Formula  System  Theory  Remark  Hf 4f7/2 core ionization energy (relative to the vacuum level of the surface with no adsorbate, calibrated using one experimental peak) [eV]
non-crystalline HfO₂ carrying 6.7 OH per nm² of surface  surface Hf atom (bonded to 6 O, and to Cl of the adsorbate; 3.3 Å below the adsorbate-free surface's top heavy atom) beside intact adsorbed AlCl3, 0.84 nm⁻² coverage  HSE06 ΔSCF on r2SCAN+rVV10 geometries  its lab check passed, but had no case like this; one small patch, and a learned potential made the glass; its calibration, in a metal, may not carry over; a bond of the surface opens; less sure for a transition metal in a compound  20.85